DFT results

- cubic diamond (C), Ge_C-O_C associate, charge state -2, Cs symmetry: r²SCAN bond length r(O–C) in the defect centre 1.256 Å, total spin moment m_spin 0 μ_B
- α-cristobalite SiO₂(101) with a single-silanol density of 4.9 nm⁻², band of the Hf-O stretch of O bonded to Hf and In (mixed with the bend of OH bonded to Si; one mode per cell) at the reacting site after the step In-O-H* + HfCl4 → In-O-HfCl3* + HCl (earlier: InMe3 binds at O-H and loses Me as CH4, then H2O replaces the grafted group's Me with OH, releasing CH4 (twice)), cell covering 1.6 square nanometres: r2SCAN+rVV10 (remark: not checked against measurements; the product may have lower forms) IIR per cell (E ⊥ surface) 86 km/mol